DFT results

Crystal	Symmetry	Case	Functional	Remark	Result
niobium (Nb)	Im-3m	substitutional Pd solute on the Nb site at a coherent (112) twin boundary, laterally displaced from the ideal structure	PBEsol on r2SCAN geometries	not checked against measurements	segregation energy at the site closest to the fault plane (negative = bound) 0.001 eV
substitutional O on the Ni site 0.7 Å below the Ni-terminated δ-Ni2Si(100) surface	-	b < a < c setting, O relaxes off-site	rev-vdW-DF2	this method missed its lab check on pure metals	impurity segregation energy, E(this site) − E(same site type 3.8 Å deep) -1.69 eV